DFT results

| Crystal | System | Theory | Remark | E(+2/0) − E_v, m-ZrO2 [eV] |
|---|---|---|---|---|
| interstitial O near the interface of monoclinic ZrO2(001) on amorphous SiO2 | 2.4 Å into the monoclinic ZrO2 from interface 1, bonded to 1 O at charge +2, bonded to 1 Si + 1 Zr at charge -2 | HISS | one site in one model; includes a wider rearrangement of the stack; the defect moves or rebonds away from this site; not converged with the cell's size; its depth differs with its charge; the same calculation in HSE06 missed its lab check | 2.71 |